{"compound": "H2MnP2O7", "space_group": "No. 15", "system": "arsenic on the phosphorus site (AsP), 1-in-8 replacement", "method": "r2SCAN meta-GGA", "remark": "doubtful", "substitutional energy [eV]": 3.95}
{"compound": "Ag5Au5Ba2", "space_group": "No. 47", "system": "calcium on the barium site (CaBa) (next to 12 Ag and 6 Au), 1-in-4 replacement", "method": "SevenNet-0 (machine-learned potential)", "substitutional energy [eV]": 0.15}
{"compound": "Cu4LaP3", "space_group": "No. 123", "system": "oxygen on the phosphorus site (OP) (4-fold site), 1-in-12 replacement", "method": "WC", "remark": "doubtful: it includes the strain energy of another functional's geometry", "substitutional energy [eV]": -0.61}
{"compound": "MgV2Ga4", "space_group": "I4/mmm", "system": "Ta substituting for V, 1 in 8", "method": "r2SCAN meta-GGA", "remark": "doubtful: the cells may be in different spin or electronic states, so their differences needn't come from the stated change", "substitutional energy [eV]": -1.15}
{"compound": "Ba2HgSbBi", "space_group": "No. 36", "system": "germanium on the antimony site (GeSb), 1-in-6 replacement", "method": "PBEsol+D3", "remark": "doubtful: it includes the strain energy of another functional's geometry", "substitutional energy [eV]": 1.21}
{"compound": "Hg5Zn2Te7", "space_group": "F222", "system": "Al substituting for Hg (site 1 of 3), 1 in 10", "method": "r2SCAN meta-GGA", "remark": "doubtful", "substitutional energy [eV]": -0.15}
{"compound": "ScBr3", "system": "oxygen on the bromine site (OBr) in a sheet, 1-in-24 replacement", "method": "r2SCAN+rVV10", "remark": "doubtful: it includes the strain energy of another functional's geometry", "substitutional energy [eV]": 0.74}
{"compound": "Zn4Cd3S3Te4", "space_group": "No. 160", "system": "phosphorus on the sulfur site (PS) (site 2 of 3), 1-in-9 replacement", "method": "r2SCAN meta-GGA", "substitutional energy [eV]": 1.87}
{"compound": "BaRbBr3", "space_group": "No. 59", "system": "strontium on the rubidium site (SrRb), 1-in-6 replacement", "method": "r2SCAN+rVV10", "remark": "doubtful: it includes the strain energy of another functional's geometry", "substitutional energy [eV]": 0.46}
{"compound": "PtTe", "space_group": "No. 166", "system": "zinc on the platinum site (ZnPt), 1-in-14 replacement", "method": "MACE-MPA-0 (machine-learned potential)", "remark": "doubtful: it includes the strain energy of another functional's geometry", "substitutional energy [eV]": 0.95}
{"compound": "Cu5Pd5Y2", "space_group": "No. 47", "system": "strontium on the yttrium site (SrY) (18-fold site), 1-in-4 replacement", "method": "PET-MAD-S 1.6 (machine-learned potential)", "substitutional energy [eV]": 0.86}
{"compound": "ScGe", "space_group": "No. 15", "system": "aluminum on the germanium site (AlGe), 1-in-14 replacement", "method": "HSE06 hybrid DFT", "remark": "doubtful: it includes the strain energy of another functional's geometry", "substitutional energy [eV]": 0.65}